r2SCAN, of the electrons alone, at long wavelengths run on Ca3In2O6 (space group Pmc21) finished: birefringence = 0.049, refractive index = 1.975
r2SCAN, of the electrons alone, at long wavelengths run on AgGaGeO4 (space group R3c) finished: birefringence = 0.050, refractive index = 1.614
r2SCANh, of the electrons alone, at long wavelengths run on LiHgPO4 (space group Pnma) finished: birefringence = 0.094, refractive index = 1.795
r2SCAN0, of the electrons alone, at long wavelengths run on SrAu2O4 (space group I41/a) finished: birefringence = 0.292, refractive index = 2.246
r2SCANh, of the electrons alone, at long wavelengths run on Na3GeTe3 (space group P21/c) finished: birefringence = 0.089, refractive index = 2.327
r2SCANh, of the electrons alone, at long wavelengths run on Sn3GeO5 (space group P21) finished: birefringence = 0.063, refractive index = 2.281
r2SCANh, of the electrons alone, at long wavelengths run on kesterite Ag2ZnGeS4 (space group I-4) finished: birefringence = 0.054, refractive index = 2.434
r2SCAN0, of the electrons alone, at long wavelengths run on Ba4ZrO6 (space group R-3c) finished: birefringence = 0.044, refractive index = 1.915
r2SCANh, of the electrons alone, at long wavelengths run on DyBi2O4Cl (space group P4/mmm) finished: birefringence = 0.143, refractive index = 2.205
r2SCAN, of the electrons alone, at long wavelengths run on Sr3Ge2P4 (space group P21/c) finished: birefringence = 0.251, refractive index = 2.957
r2SCAN, of the electrons alone, at long wavelengths run on Ca2Sn3O8 (space group C2/m) finished: birefringence = 0.127, refractive index = 1.855
r2SCANh, of the electrons alone, at long wavelengths run on La4Ti5Te3O24 (space group P1) finished: birefringence = 0.207, refractive index = 2.062
r2SCANh, of the electrons alone, at long wavelengths run on NdTiTaO6 (space group Pna21) finished: birefringence = 0.122, refractive index = 2.207
r2SCANh, of the electrons alone, at long wavelengths run on strontium pyroniobate (Sr2Nb2O7) (space group Cmcm) finished: birefringence = 0.107, refractive index = 2.067 [measured: Sr2Nb2O7 (Cmc21): refractive index 2.06 (at 589 nm, least principal value)]
r2SCANh, of the electrons alone, at long wavelengths run on HoTa3O9 (space group P21/m) finished: birefringence = 0.093, refractive index = 2.149
r2SCANh, of the electrons alone, at long wavelengths run on Ag2HgSiTe2Se2 (space group C2) finished: birefringence = 0.026, refractive index = 2.894
r2SCAN, of the electrons alone, at long wavelengths run on BiScTe3 (space group R3m) finished: birefringence = 0.541, refractive index = 3.843
r2SCAN, of the electrons alone, at long wavelengths run on Na5P3O10·6H2O (space group P-1) finished: birefringence = 0.036, refractive index = 1.474 [measured: refractive index 1.449 (at 589 nm, least principal value)]
r2SCAN0, of the electrons alone, at long wavelengths run on Sr(IO3)2·H2O (space group P21/c) finished: birefringence = 0.057, refractive index = 1.692
HSE06, of the electrons alone, at long wavelengths run on Sr3W2O9 (space group C2/c) finished: birefringence = 0.109, refractive index = 2.006
r2SCAN, of the electrons alone, at long wavelengths run on calcium gallium sulfide (CaGa2S4) (space group Cccm) finished: birefringence = 0.251, refractive index = 2.273
HSE06, of the electrons alone, at long wavelengths run on BaSrZnWO6 (space group F-43m) finished: birefringence = 0.000, refractive index = 2.051
r2SCANh, of the electrons alone, at long wavelengths run on MgHgGe2P4 (space group I-4) finished: birefringence = 0.018, refractive index = 3.152
r2SCANh, of the electrons alone, at long wavelengths run on Tb2HgO4 (space group C2/m) finished: birefringence = 0.135, refractive index = 2.052
HSE06, of the electrons alone, at long wavelengths run on tetragonal calcium titanium trioxide (space group I4/mcm) finished: birefringence = 0.014, refractive index = 2.244 [measured: CaTiO3 (perovskite, Pnma): size of the birefringence 0.017 (at 589 nm); CaTiO3 (perovskite, orthorhombic, Pnma): refractive index 2.4 (at 589 nm, mean index)]
r2SCAN, of the electrons alone, at long wavelengths run on CuCd2GaTe4 (space group I-4) finished: birefringence = 0.023, refractive index = 3.065
r2SCANh, of the electrons alone, at long wavelengths run on Ba3SeO6 (space group R-3) finished: birefringence = 0.011, refractive index = 1.945
HSE06, on the structure from r2SCAN+U, of the electrons alone, at long wavelengths run on CaFe3Ti4O12 (space group Im-3) finished: birefringence = 0.000, refractive index = 2.404
HSE06, of the electrons alone, at long wavelengths run on ZrSnO4 (space group Cmmm) finished: birefringence = 0.135, refractive index = 2.018
HSEsol, of the electrons alone, at long wavelengths run on wurtzite ZnS (space group P63mc) finished: birefringence = 0.021, refractive index = 2.282 [measured: ZnS (phase not stated): refractive index 2.26 (at 3000 nm); ZnS (wurtzite, P63mc): size of the birefringence 0.004 (single crystal, at 1400 nm)]
HSE06, of the electrons alone, at long wavelengths run on In2SiO5 (space group Pnnm) finished: birefringence = 0.035, refractive index = 1.732
r2SCANh, of the electrons alone, at long wavelengths run on Ge2SiS6 (space group Ibam) finished: birefringence = 0.061, refractive index = 2.245